Formula & Space group & Case & Functional & Result \\
\hline
Lu2ScO2 & No. 139 & - & hybrid DFT (HSE06) & E_f -2.21 eV atom⁻¹ \\
Mo3Rh & No. 223 & - & DFT (r2SCAN) & ρ 10.62 g/cm^3; average nearest-neighbor distance 2.554 Å; length of lattice vector a 4.962 Å; ⟨d⟩ from the Rh site to its 12 NNs 2.774 Å \\
URh2Ge2 & No. 139 & +2.4% axial strain in the [100] direction & DFT (LDA) & density of states within about 0.4 eV of the Fermi energy 1.670 states/eV per atom; largest atomic spin magnetic moment 1.796 μ_B; strain energy per atom 4.263 meV per atom; σ (uniaxial, tension positive) 3.203 GPa \\
LiCN & No. 9 & under 0.5 GPa pressure & hybrid DFT (HSE06) & elastic-constant Debye temperature T_D 340.6 K \\